DFT results

HSE predicts that MgAl₂O₄ spinel (+2.4% uniaxial strain along [111], other dimensions held) has a calculated smallest direct gap of 6.871 eV.
GGA-PBEsol predicts that GeSi₇ in I-42m, tetragonal (+1% biaxial strain in the (001) plane) has an energy relative to the unstrained cell of 2.045 meV/atom and a mean in-plane stress, positive in tension of 1.595 GPa.
HSE predicts that ScHfO₂ in P6₃/mmc, hexagonal has a density of states within about 0.2 eV of the Fermi level of 0.340 states/eV per atom.
GFN1-xTB (tight binding) gives SiGe in Imm2, orthorhombic a volume of 24.3 Å³/atom.
WC predicts that In₂Ga₂AsSb₃ in Pmm2, orthorhombic (-2% biaxial strain in the (100) plane) has a calculated band gap of 0.00 eV.
HSE gives AlGaV2O8 in C2/m a formation energy of -2.45 eV/atom.
GGA-PBEsol predicts that CdAs₂ in I4₁22, tetragonal (-0.8% uniaxial strain along [001]) has an energy relative to the unstrained cell of 0.300 meV/atom and a uniaxial stress, positive in tension of -0.488 GPa.
r²SCAN+D3(BJ) predicts that CuAl2S3Br in Cm has a mean electronic relative permittivity of 4.822 and a long-wavelength refractive index (mean over directions) of 2.196.
DD-PBE0 predicts that reidite (ZrSiO₄) has a calculated smallest direct gap of 6.784 eV.
MACE-MPA-0 (machine-learned potential) gives Lu₃O₄Br in P4/mmm, tetragonal (remark: without LO-TO splitting) a highest zone-center phonon of 536 cm-1.
PBEsol+DMFT gives Cr2MoMn in R-3m a largest lasting moment of a d shell in the paramagnet of 0.888 μB, a largest instantaneous moment of a d shell of 2.232 μB and a mass enhancement of the quasiparticles of 1.547.
GGA-PBEsol gives Sc₂TiGeN in P4/mmm, tetragonal (on the lattice of Sc2TiSnN) a magnetic moment of 0.09 μB/atom.